Simulation summary

Cs2InBi [I41cd] | r2SCAN with spin-orbit coupling | spin splitting at the valence edge in r2SCAN 6 meV | spin splitting at the conduction edge in r2SCAN 3 meV | valley splitting of the valence edge in r2SCAN 0.000 meV
GdNiAs [#194] | PBE | largest atomic moment 6.97 μB | magnetisation 1.46 T | size of the spin polarisation at Fermi level 49 % | lead of parallel spins over the best other order 7 meV per magnetic atom
CsInSn2S6 [#162] | r2SCAN+rVV10 | density 3.73 g/cm³ | energy above competing phases -7 meV/atom | cohesive energy 3.68 eV/atom; vs lab value: CsInSn2S6 (trigonal): density 3.681 g/cm³ (calculated from X-ray cell)
ordered W0.25Mo0.75O3 [#6] | HSE06 | computed band gap 2.82 eV
Sb2OS2 (antimony oxysulfide) [#14] | HSE06 | computed least direct gap 2.22 eV
NaCrS2 (sodium chromium disulfide) [#164] | r2SCAN+rVV10 | net moment 0.00 μB/atom
Ca3Mn2Ni7 [#160] | r²SCAN | energy of formation -0.12 eV/atom
LiCaAu [#216] | r²SCAN | net moment 0.00 μB/atom